HSE06 ΔSCF on r2SCAN+rVV10 geometries predicts that a surface Ti atom (bonded to 5 O, and to F of the adsorbate; 1.7 Å below the adsorbate-free surface's top heavy atom; one of 2 alike) beside intact adsorbed SiF4 on hydroxyl-covered anatase TiO2(001) with a terminal OH density of 4.7 × 10¹⁴ cm⁻² (surface concentration Γ = 0.78 nm⁻²) (remark: its lab check passed, but had no case like this; the real surface's full reconstruction is left out; its calibration, in a metal, may not carry over; less sure for a transition metal in a compound) has a core-level Ti 2p3/2 binding energy (from the vacuum level of the adsorbate-free surface, calibrated to one measured line) of 463.91 eV.
r2SCAN ΔSCF on r2SCAN+rVV10 geometries gives a surface Ti atom (bonded to 5 N, and to O of the adsorbate; 0.1 Å below the adsorbate-free surface's top heavy atom; one of 3 alike) beside intact adsorbed Si(OEt)4 on clean (100)-oriented TiN surface (surface concentration Γ = 0.86 nm⁻²) (remark: its lab check passed, but had no case like this; its calibration, in a metal, may not carry over) a core-level Ti 2p3/2 binding energy (from the Fermi level, calibrated to one measured line) of 454.89 eV.
RPBE ΔSCF on r2SCAN+rVV10 geometries gives a surface Ti atom (bonded to 9 Ti, and to O and C of the adsorbate; level with the adsorbate-free surface's top heavy atom; one of 3 alike) beside reacted acetic acid (split into C2H3O (on Ti) and OH (on Ti)) on bare Ti(0001) slab (surface concentration Γ = 0.84 nm⁻²) (remark: its lab check passed, but had no case like this; other products may be lower) a core-level Ti 2p3/2 binding energy (from the Fermi level, calibrated to one measured line) of 453.74 eV and a core-level Ti 2p3/2 binding-energy shift (relative to the substrate's own line) of 0.00 eV.